| Crystal | Space group | Case | Functional | Result |
|---|---|---|---|---|
| tetragonal Ti<sub>2</sub>CN | #141 | cadmium substitutional on carbon, chemically ordered alloy | r2SCAN | QTAIM atomic charge q(Cd) -0.42 e; Cd magnetic moment 0 Bohr magnetons; trace of the relaxation volume tensor 16.1 Å3; nearest Cd–Ti separation 2.41 Å; nearest Cd–C separation 3.02 Å; nearest Cd–N separation 3.04 Å |
| one Cd atom on free-standing graphene with a 555-777 divacancy | - | where the atom settles on the sheet | r2SCAN+rVV10 | Bader effective charge of Cd, positive for electron loss 0.03 e; closest Cd–C distance 3.57 Å |